crystal, space group, case, functional, remark, result
ScPdSn intermetallic, P-62m, uniaxial [0001] strain of +1%, DFT-PBEsol, -, N(E) within ~0.2 eV of E_F 0.340 states/eV per atom; strain energy 0.345 meV/atom; uniaxial stress σ (positive in tension) 0.682 GPa
Ru4IrCo, P3m1, -0.8% uniaxial strain along [11-20], vdW-DF2, -, N(E) within ~0.2 eV of E_F 0.911 states/eV per atom; spin polarisation in the vicinity of the Fermi level -3.12 %; largest on-site spin moment 1.260 μB
full-Heusler MnCo2Si, -, (111)-plane biaxial strain: -1%, DFT (LDA), "doubtful: the average over energy may be far from the value at the Fermi level itself, and can even change the other way", N(E) within ~0.2 eV of E_F 0.394 states/eV per atom; mean Fermi velocity ⟨v_F⟩ 4.200 10⁵ m/s; spin polarisation in the vicinity of the Fermi level 44.68 %
Ti4FeRh intermetallic, P4/mmm, -, MS2, -, N(E) within ~0.2 eV of E_F 0.770 states/eV per atom
Ag5Cu3, P2/m, +1.6% biaxial strain in the (001) plane, r2SCAN+SOC, -, N(E) within ~0.2 eV of E_F 0.300 states/eV per atom
ordered TiGe0.4Si0.6, P2/m, at a pressure of 4.5 GPa, DFT-r2SCAN, doubtful, N(E) within ~0.2 eV of E_F 0.474 states/eV per atom
TiRh4In3 intermetallic, I4/mmm, -, DFT (LDA), -, N(E) within ~0.2 eV of E_F 0.463 states/eV per atom
CaAlBr6, Fm-3m, -, DFT-HSE06, -, N(E) within ~0.2 eV of E_F 0.881 states/eV per atom
Zr4CuIn3 intermetallic, P4/mmm, -, optPBE-vdW, -, N(E) within ~0.2 eV of E_F 0.647 states/eV per atom
AgAuSn intermetallic, F-43m, -, DFT (LDA), -, N(E) within ~0.2 eV of E_F 0.357 states/eV per atom; mean Fermi velocity ⟨v_F⟩ 11.47 10⁵ m/s; shear modulus (VRH average) 9.86 GPa; E_VRH 28.66 GPa; elastic constant C11 111.2 GPa; elastic constant C12 98.91 GPa
Ca3Zn3Cd intermetallic, Imm2, -, HISS, -, N(E) within ~0.2 eV of E_F 0.552 states/eV per atom
Ru7Ga3, C2/m, -, r2SCAN+rVV10, -, N(E) within ~0.2 eV of E_F 0.736 states/eV per atom
VPt7, Fm-3m, at 2 GPa, DFT-r2SCAN, -, N(E) within ~0.2 eV of E_F 1.273 states/eV per atom; spin polarisation in the vicinity of the Fermi level 28.86 %; largest on-site spin moment 1.954 μB
Ti3Te (titanium telluride), Pm-3n, -, WC, -, N(E) within ~0.2 eV of E_F 1.533 states/eV per atom
Sc2AsSb, R-3m, -, DFT-r2SCAN, -, N(E) within ~0.2 eV of E_F 0.151 states/eV per atom; mean Fermi velocity ⟨v_F⟩ 6.664 10⁵ m/s
NiAgSn2 intermetallic, P21/m, at the lattice parameters of NiCuSn2, DFT-PBEsol, -, N(E) within ~0.2 eV of E_F 0.357 states/eV per atom